{"formula": "an As vacancy near the interface of pseudomorphic In0.5Ga0.5P on GaAs(001)", "case": "4.9 Å into the GaAs from interface 1, at a site bonded to 4 Ga", "xc": "HSE", "remark": "one site in one model; the defect moves or rebonds away from this site; this method missed its lab check", "isotropic 69Ga hyperfine parameter at the most spin-polarized atom in charge state -2 [MHz]": -155.1}